When Ca6Cu2N4SO in I4/mmm is calculated with r2SCAN+rVV10 (remark: doubtful: it includes the strain energy of another functional's geometry), the mixing enthalpy with respect to P4/mmm Ca$_3$CuN$_2$O and P4/mmm Ca$_3$CuN$_2$S is 29.24 meV/atom.